Computed values

In5Ga2P7 (Cm), neutral P vacancy (site 1 of 4), 28-atom cell
functional: DFT-PBEsol
average outward breathing displacement of the defect's nearest neighbours: -0.171 Å
greatest distance moved by any host atom: 0.496 Å

KRbHg7 (P3m1)
functional: DFT-PBEsol
remark: doubtful
unit-cell parameter a: 6.761 Å

trigonal Ge₃Sn (P3m1)
functional: DFT-PBEsol
cell volume per atom: 26 Å^3/atom

cubic AlB₃P₄ (P4̄3m)
functional: revPBE+D3
B_0: 132 GPa